Calculated properties

Task: estimate the r2SCAN+U result for CsTlUCl6 (P-31c).
Answer: energy separation between the spin-up and spin-down valence band maxima 1.11 eV and E_CBM(opposite spin) − E_CBM 0.92 eV

Q: What does r2SCAN+rVV10 give for Fr2LiEuCl6 (Fm-3m)?
A: The energy separation between the spin-up and spin-down valence band maxima is 0.20 eV and the E_CBM(opposite spin) − E_CBM is 4.09 eV.

Q: What does r2SCAN+U give for La3UO7 (Cmcm)?
A: The energy separation between the spin-up and spin-down valence band maxima is 1.05 eV and the E_CBM(opposite spin) − E_CBM is 0.14 eV.

Q: What does r2SCAN+U give for NiZr4(PO4)6 (Pc)?
A: The energy separation between the spin-up and spin-down valence band maxima is 0.00 eV and the E_CBM(opposite spin) − E_CBM is 1.69 eV.

Task: estimate the r2SCAN+rVV10 result for Rb3Ce2InSe6 (C2/m).
Answer: energy separation between the spin-up and spin-down valence band maxima 1.55 eV and E_CBM(opposite spin) − E_CBM 0.05 eV

Task: estimate the r2SCAN+U+rVV10 result for CoH2Br2 (C2/m).
Answer: energy separation between the spin-up and spin-down valence band maxima 0.51 eV and E_CBM(opposite spin) − E_CBM 2.19 eV

Task: estimate the r2SCAN+U result for VOF2 (P1).
Answer: energy separation between the spin-up and spin-down valence band maxima 0.13 eV and E_CBM(opposite spin) − E_CBM 0.39 eV

Q: What does DFT (r2SCAN) give for AgTi4(PO4)6 (P-1)?
A: The energy separation between the spin-up and spin-down valence band maxima is 0.07 eV and the E_CBM(opposite spin) − E_CBM is 2.87 eV.

Task: estimate the DFT (r2SCAN) result for Ba3CaIrO6 (R-3c).
Answer: energy separation between the spin-up and spin-down valence band maxima 0.15 eV and E_CBM(opposite spin) − E_CBM 2.33 eV

Q: What does DFT (r2SCAN) give for Sr7CaIr2O12 (R32)?
A: The energy separation between the spin-up and spin-down valence band maxima is 0.18 eV and the E_CBM(opposite spin) − E_CBM is 2.68 eV.

Q: What does r2SCAN+U give for LaNi2O4 (C2/c)?
A: The energy separation between the spin-up and spin-down valence band maxima is 0.62 eV and the E_CBM(opposite spin) − E_CBM is 0.31 eV.

Task: estimate the r2SCAN+U result for Rb2CoF6 (Fm-3m).
Answer: energy separation between the spin-up and spin-down valence band maxima 0.43 eV and E_CBM(opposite spin) − E_CBM 0.40 eV

Task: estimate the r2SCAN+U result for K2CaCu6O2(AsO4)4 (C2).
Answer: energy separation between the spin-up and spin-down valence band maxima 0.28 eV and E_CBM(opposite spin) − E_CBM 0.05 eV

Q: What does r2SCAN+rVV10 give for K3CeAc2Se6 (C2/m)?
A: The energy separation between the spin-up and spin-down valence band maxima is 1.52 eV and the E_CBM(opposite spin) − E_CBM is 0.18 eV.

Q: What does r2SCAN+U give for CsV2P5O16 (Pc)?
A: The energy separation between the spin-up and spin-down valence band maxima is 1.76 eV and the E_CBM(opposite spin) − E_CBM is 1.26 eV.

Task: estimate the r2SCAN+U+rVV10 result for CsCrVI6 (P312).
Answer: energy separation between the spin-up and spin-down valence band maxima 0.70 eV and E_CBM(opposite spin) − E_CBM 1.87 eV

Q: What does r2SCAN+U give for Sr2Cu3O4Br2 (I4/mmm)?
A: The energy separation between the spin-up and spin-down valence band maxima is 0.61 eV and the E_CBM(opposite spin) − E_CBM is 0.03 eV.

Task: estimate the DFT (r2SCAN) result for YbMoO4Cl (P-1).
Answer: energy separation between the spin-up and spin-down valence band maxima 0.00 eV and E_CBM(opposite spin) − E_CBM 2.78 eV

Task: estimate the r2SCAN+U+rVV10 result for Fe7Sb10O18Br8 (P-1).
Answer: energy separation between the spin-up and spin-down valence band maxima 0.02 eV and E_CBM(opposite spin) − E_CBM 0.01 eV

Task: estimate the r2SCAN+U result for FeCrF5 (P-1).
Answer: energy separation between the spin-up and spin-down valence band maxima 1.17 eV and E_CBM(opposite spin) − E_CBM 0.06 eV

Task: estimate the r2SCAN+U result for Ca2Cu(PO4)2 (P-1).
Answer: energy separation between the spin-up and spin-down valence band maxima 0.40 eV and E_CBM(opposite spin) − E_CBM 2.69 eV

Task: estimate the r2SCAN+U result for NiCo2Ti3(PO4)6 (R3).
Answer: energy separation between the spin-up and spin-down valence band maxima 0.11 eV and E_CBM(opposite spin) − E_CBM 0.00 eV

Q: What does r2SCAN+U give for Na6NpO6 (R-3)?
A: The energy separation between the spin-up and spin-down valence band maxima is 0.09 eV and the E_CBM(opposite spin) − E_CBM is 0.25 eV.

Task: estimate the r2SCAN+U result for Na3Ca2UO6 (C2/m).
Answer: energy separation between the spin-up and spin-down valence band maxima 1.40 eV and E_CBM(opposite spin) − E_CBM 0.09 eV

Task: estimate the r2SCAN+rVV10 result for Tl2PaBr4Cl2 (C2/m).
Answer: energy separation between the spin-up and spin-down valence band maxima 2.48 eV and E_CBM(opposite spin) − E_CBM 0.20 eV

Q: What does r2SCAN+rVV10 give for C30H26Co3O16 (P-1)?
A: The energy separation between the spin-up and spin-down valence band maxima is 0.05 eV and the E_CBM(opposite spin) − E_CBM is 0.01 eV.

Task: estimate the r2SCAN+U result for Ni3(PO4)2 (Cmce).
Answer: energy separation between the spin-up and spin-down valence band maxima 0.09 eV and E_CBM(opposite spin) − E_CBM 0.23 eV

Task: estimate the r2SCAN+U result for PbFe3(CO3)4 (C2).
Answer: energy separation between the spin-up and spin-down valence band maxima 0.17 eV and E_CBM(opposite spin) − E_CBM 0.19 eV

Q: What does r2SCAN+U give for HfV3O9 (Cc)?
A: The energy separation between the spin-up and spin-down valence band maxima is 2.40 eV and the E_CBM(opposite spin) − E_CBM is 0.29 eV.

Task: estimate the r2SCAN+U+rVV10 result for CsCdMnCl6 (C2).
Answer: energy separation between the spin-up and spin-down valence band maxima 0.47 eV and E_CBM(opposite spin) − E_CBM 2.50 eV

Q: What does r2SCAN+U give for CuNiFeF6 (P42nm)?
A: The energy separation between the spin-up and spin-down valence band maxima is 1.22 eV and the E_CBM(opposite spin) − E_CBM is 2.52 eV.

Q: What does r2SCAN+rVV10 give for K3Ce3HfS8 (R-3m)?
A: The energy separation between the spin-up and spin-down valence band maxima is 0.03 eV and the E_CBM(opposite spin) − E_CBM is 0.04 eV.